Compound, Space group, System, Functional, Remark, Result, experiment
HgTe, P3221, "(10-10) surface, 6.9 Å film", PBE, -, E_vac − E_CBM 4.12 eV, HgTe (F-43m): electron affinity 5.5 eV
RbCu4S3, P4/mmm, "Se substituting for S (8-fold site), 1 in 12", PBE, doubtful, average DOS within approximately ±0.4 eV of the Fermi level 0.403 states/eV per atom, -
BiSb3O4Br4, -, sheet, r2SCAN, doubtful, ionization energy 6.86 eV, -
ordered Tl2CTe0.5Se0.5, R3m, -, PBEsol, -, volume per atom 25.4 Å³ per atom, -